First-principles data

With HSE06, we obtain for W on Hf's site next to Y on Zr's site in HfZrO4 [Pc] (polar orthorhombic phase, Hf and Zr in alternate (001) planes, charge -1, spin 1, about C1 symmetry, nucleus: O with 1 W at 2.05 Å, 1 Hf at 2.14 Å and 1 Zr at 2.16 Å, 2.05 Å from the atom with the most spin) an isotropic ¹⁷O hyperfine constant A_iso of 2.31 MHz, an A_dip(¹⁷O) (A∥ = A_iso + 2A_dip) of 2.29 MHz, a ¹⁷O quadrupole coupling constant of 2.82 MHz, a ηQ of 0.88, a net spin within the atom's Voronoi cell of 0.072 electrons and a s-orbital spin population in the atom's PAW sphere of -0.001 electrons. Calculations on a nitrogen–hydrogen defect pair (N_O–Hᵢ) in quartz-type GeO₂ (charge +1, spin 1/2, about C1 symmetry, nucleus: O with 2 Ge at 1.74 to 1.75 Å, 3.27 Å from the atom with the most spin) with HSE06 yield an isotropic ¹⁷O hyperfine constant A_iso of -3.35 MHz, an A_dip(¹⁷O) (A∥ = A_iso + 2A_dip) of -1.49 MHz, a ¹⁷O quadrupole coupling constant of -7.31 MHz, a ηQ of 0.67, a net spin within the atom's Voronoi cell of 0.008 electrons and a p-orbital spin population in the atom's PAW sphere of 0.006 electrons. With r²SCAN on HSE06 geometries, we obtain for a calcium–nitrogen defect pair (Ca_Hf–N_O) in m-HfO₂ (charge -2, spin 1/2, on the O site with 4 Hf at a mean 2.20 Å, about C1 symmetry, nucleus: O with 3 Hf at 2.04 to 2.17 Å, 2.77 Å from the atom with the most spin) (remark: in a test radical the isotropic part was over 25% off the all-electron value) an isotropic ¹⁷O hyperfine constant A_iso of -11.1 MHz and an A_dip(¹⁷O) (A∥ = A_iso + 2A_dip) of -6.25 MHz. Calculations on a substitutional molybdenum impurity at the titanium site in antiferrodistortive TiSrO₃ (charge +1, spin 1/2, about C1 symmetry, nucleus: O with 1 Mo at 1.94 Å, 1 Ti at 2.02 Å and 2 Sr at 2.72 to 2.76 Å, 1.94 Å from the atom with the most spin) with HSE06 (remark: some of the distortion may be the host's own) yield an isotropic ¹⁷O hyperfine constant A_iso of -0.90 MHz, an A_dip(¹⁷O) (A∥ = A_iso + 2A_dip) of -9.23 MHz, a ¹⁷O quadrupole coupling constant of -1.91 MHz, a ηQ of 0.88, a net spin within the atom's Voronoi cell of 0.060 electrons and a p-orbital spin population in the atom's PAW sphere of 0.033 electrons. Calculations on a lithium–lithium defect pair (Li_Ga–Li_Ga) in beta-Ga₂O₃ [C2/m] (charge -1, spin 1/2, on the Ga site with 4 O at a mean 1.84 Å and the Ga site with 4 O at a mean 1.84 Å, about C2 symmetry, nucleus: O with 2 Ga at 1.84 to 1.94 Å and 1 Li at 1.91 Å, with the most spin, mean of 2 alike) with HSE06 yield an isotropic ¹⁷O hyperfine constant A_iso of -90.5 MHz, an A_dip(¹⁷O) (A∥ = A_iso + 2A_dip) of -79.5 MHz, a ¹⁷O quadrupole coupling constant of 6.17 MHz, a ηQ of 0.78, a net spin within the atom's Voronoi cell of 0.491 electrons and a s-orbital spin population in the atom's PAW sphere of 0.014 electrons. With PBEsol on HSE06 geometries, we obtain for a lithium–fluorine defect pair (Li_Zn–Fᵢ) in ZnGaInO₄ [P2/m] (Ga and Zn ordered in rows, charge -1, spin 1/2, about C1 symmetry, nucleus: O with 2 Ga at 1.82 to 2.14 Å and 1 Zn at 2.12 Å, with the most spin) an isotropic ¹⁷O hyperfine constant A_iso of -23.6 MHz, an A_dip(¹⁷O) (A∥ = A_iso + 2A_dip) of -85.1 MHz, a ¹⁷O quadrupole coupling constant of -7.16 MHz and a net spin within the atom's Voronoi cell of 0.538 electrons. Calculations on C on O's site next to Nb on Zr's site in monoclinic ZrO2 [P21/c] (charge -2, spin 1/2, on the O site with 4 Zr at a mean 2.21 Å, about C1 symmetry, nucleus: O with 3 Zr at 2.13 to 2.17 Å and 1 Nb at 2.33 Å, 2.33 Å from the atom with the most spin) with PBEsol on HSE06 geometries yield an isotropic ¹⁷O hyperfine constant A_iso of -1.91 MHz, an A_dip(¹⁷O) (A∥ = A_iso + 2A_dip) of -1.51 MHz, a ¹⁷O quadrupole coupling constant of -0.83 MHz and a net spin within the atom's Voronoi cell of 0.014 electrons. Calculations on Pt on Zn's site in wurtzite ZnO [P63mc] (charge -1, spin 1/2, about Cs symmetry, nucleus: O with 3 Zn at 1.95 Å and 1 Pt at 2.29 Å, 2.29 Å from the atom with the most spin) with HSE06 yield an isotropic ¹⁷O hyperfine constant A_iso of -108 MHz, an A_dip(¹⁷O) (A∥ = A_iso + 2A_dip) of -21.7 MHz, a ¹⁷O quadrupole coupling constant of -2.13 MHz, a ηQ of 0.45, a net spin within the atom's Voronoi cell of 0.135 electrons and a s-orbital spin population in the atom's PAW sphere of 0.013 electrons. With r²SCAN on HSE06 geometries, we obtain for Mg on Al's site next to Mg on Al's site in theta-Al2O3 [C2/m] (charge 0, spin 1, on the Al site with 6 O at a mean 1.93 Å and the Al site with 6 O at a mean 1.93 Å, about Ci symmetry, nucleus: O with 2 Al at 1.82 to 1.96 Å and 1 Mg at 2.13 Å, with the most spin, mean of 2 alike) (remark: in a test radical the isotropic part was over 25% off the all-electron value) an isotropic ¹⁷O hyperfine constant A_iso of -37.7 MHz and an A_dip(¹⁷O) (A∥ = A_iso + 2A_dip) of -46.7 MHz. Calculations on a fluorine–silicon defect pair (F_O–Si_Hf) in HfSiO₄ [I4₁/amd] (charge +2, spin 1/2, about C1 symmetry, nucleus: O with 1 Si at 1.67 Å and 1 Hf at 2.15 Å, with the most spin) with DD-PBE0 on HSE06 geometries yield an isotropic ¹⁷O hyperfine constant A_iso of -49.3 MHz, an A_dip(¹⁷O) (A∥ = A_iso + 2A_dip) of -118 MHz, a ¹⁷O quadrupole coupling constant of -13.0 MHz and a net spin within the atom's Voronoi cell of 0.761 electrons. With DD-PBE0 on HSE06 geometries, we obtain for Ga on Mg's site next to Ga on Mg's site in MgO [Fm-3m] (charge -1, spin 1/2, about C2h symmetry, nucleus: O with 4 Mg at 1.90 to 2.12 Å and 1 Ga at 2.13 Å, 2.13 Å from the atom with the most spin, mean of 2 alike) (remark: this charge is never the stable one) an isotropic ¹⁷O hyperfine constant A_iso of 14.0 MHz, an A_dip(¹⁷O) (A∥ = A_iso + 2A_dip) of -10.0 MHz, a ¹⁷O quadrupole coupling constant of 3.04 MHz and a net spin within the atom's Voronoi cell of 0.036 electrons. Calculations on a substitutional osmium impurity at the titanium site in rutile TiO₂ (charge 0, spin 1, about D2h symmetry, nucleus: O with 1 Os at 1.95 Å and 2 Ti at 2.00 Å, 1.95 Å from the atom with the most spin, mean of 2 alike) with DD-PBE0 on HSE06 geometries yield an isotropic ¹⁷O hyperfine constant A_iso of 0.42 MHz, an A_dip(¹⁷O) (A∥ = A_iso + 2A_dip) of 4.23 MHz, a ¹⁷O quadrupole coupling constant of -3.23 MHz and a net spin within the atom's Voronoi cell of 0.117 electrons. With r²SCAN on HSE06 geometries, we obtain for a germanium–sulfur defect pair (Ge_Si–S_O) in α-quartz SiO₂ (charge -1, spin 1/2, about C1 symmetry, nucleus: O with 1 Si at 1.59 Å and 1 Ge at 1.81 Å, 1.81 Å from the atom with the most spin) (remark: a lower, rearranged state exists; in a test radical the isotropic part was over 25% off the all-electron value) an isotropic ¹⁷O hyperfine constant A_iso of -37.3 MHz and an A_dip(¹⁷O) (A∥ = A_iso + 2A_dip) of -4.88 MHz. Calculations on a substitutional iron impurity at the yttrium site in cubic Y₂O₃ (charge -2, spin 3/2, on the Y site with 6 O at a mean 2.28 Å, about C1 symmetry, nucleus: O with 4 Y at 2.23 to 2.30 Å, 3.77 Å from the atom with the most spin) with HSE06 yield an isotropic ¹⁷O hyperfine constant A_iso of 2.50 MHz, an A_dip(¹⁷O) (A∥ = A_iso + 2A_dip) of 0.31 MHz, a ¹⁷O quadrupole coupling constant of -0.64 MHz, a ηQ of 0.48, a net spin within the atom's Voronoi cell of -0.027 electrons and a s-orbital spin population in the atom's PAW sphere of -0.001 electrons. Calculations on an aluminum–nitrogen defect pair (Al_La–N_O) in hexagonal La₂O₃ (charge +2, spin 1/2, on the O site with 4 La at a mean 2.39 Å, about C1 symmetry, nucleus: O with 1 N at 1.37 Å and 5 La at 2.70 to 3.11 Å, 1.37 Å from the atom with the most spin) with PBEsol on HSE06 geometries yield an isotropic ¹⁷O hyperfine constant A_iso of -11.6 MHz, an A_dip(¹⁷O) (A∥ = A_iso + 2A_dip) of -43.0 MHz, a ¹⁷O quadrupole coupling constant of -10.1 MHz and a net spin within the atom's Voronoi cell of 0.264 electrons.